MgCdZn2Se4 (magnesium cadmium zinc selenide) in Cm, No. 8; hybrid DFT (HSE06); theoretical bandgap energy 1.99 eV
CrAsS4 in C2/m; hybrid DFT (HSE06); theoretical bandgap energy 1.47 eV
In2Al3P3As2 in Cm, (010) surface, 6.1 Å film; HISS+SOC; theoretical bandgap energy 1.41 eV
Sc-Zn-Sn compound Sc2Zn2Sn, (100)-cut slab, about 10 Å thick (on the ordered crystal's own axes), with Hf for the outermost Sc; hybrid DFT (HSE06); theoretical bandgap energy 0.00 eV
Hf4GaSi (hafnium gallium silicide) in I422, No. 97; r²SCAN+SOC; theoretical bandgap energy 0.00 eV
Ca-Mg-Au compound Ca2MgAu in P4/mmm, No. 123, (110) facet, 10.2 Å film; DFT (r2SCAN); theoretical bandgap energy 0.00 eV
Ag-Cu-Zn compound AgCuZn2 in I-4m2, No. 119; DFT (r2SCAN); theoretical bandgap energy 0.00 eV
Cr-Al compound Cr4Al in I4/m, No. 87, (110) facet, 13.6 Å film; HSE03; theoretical bandgap energy 0.00 eV
BaCuAlSi2 (barium copper aluminum silicide) in I-4m2, No. 119, (100) facet, 4.3 Å film; hybrid DFT (HSE06); theoretical bandgap energy 0.00 eV
Ba-Sr-In compound BaSr2In in P4mm, No. 99; hybrid DFT (HSE06); theoretical bandgap energy 0.00 eV
Mg-Ga compound Mg2Ga in P-62m, No. 189, (10-10) facet, 20.1 Å film; hybrid DFT (HSE06); theoretical bandgap energy 0.00 eV
HgBiAs (mercury bismuth arsenide) in P3m1, No. 156; HISS+SOC; theoretical bandgap energy 0.00 eV
CsK2Br3 in Immm, (010) surface, 10.3 Å film; PBEsol+D3(BJ); theoretical bandgap energy 4.20 eV
Mg-Pt-Pd-Ag compound Mg4Pt2PdAg in R-3m, No. 166, (11-20) facet, 11.2 Å film; DFT-PBEsol; theoretical bandgap energy 0.00 eV
Ti2In2N (titanium indium nitride) in C2/m, No. 12; SOGGA11; theoretical bandgap energy 0.00 eV
YPd2Si (yttrium palladium silicide) in P6_3/mmc, No. 194, (10-10) facet, 3.7 Å film; SCAN+rVV10; theoretical bandgap energy 0.00 eV
Pd6SiSb2 (10-10) in P-62m, No. 189, 18.1 Å film; hybrid DFT (HSE06); theoretical bandgap energy 0.00 eV
Ru-Ni-Al compound Ru2Ni3Al5 in Cmmm, No. 65, (100) facet, 4.1 Å film; hybrid DFT (HSE06); theoretical bandgap energy 0.00 eV
Sc-Ti-Co-Ga compound ScTiCo4Ga6 in Amm2, No. 38; hybrid DFT (HSE06); theoretical bandgap energy 0.00 eV
Al2S3 in Cmc21; r²SCAN+rVV10; theoretical bandgap energy 3.08 eV; vs experiment: Al2S3 (α, P61): band gap = 4.1 eV (300 K)
WRh3Al2 in P4/mmm, (101) surface, 11.0 Å film; HSEsol; theoretical bandgap energy 0.00 eV
YLuSi2 (yttrium lutetium silicide) in Pm, No. 6; r²SCAN+SOC; theoretical bandgap energy 0.00 eV
ScVP2O8 in C2/m, No. 12; GW (G₀W₀@r²SCAN); theoretical bandgap energy 3.20 eV
PtSbSe (110) in Pmn2_1, No. 31, 9.6 Å film; DFT (r2SCAN); theoretical bandgap energy 0.00 eV